Simulation summary

At the r²SCANh level, rutile SnO2 [P42/mnm] (+1.2% uniaxial strain along [001]) shows a theoretical band gap Eg of 2.54 eV. In experiments on SnO2 (P42/mnm), the band gap is 3.5 eV (n-type electrode).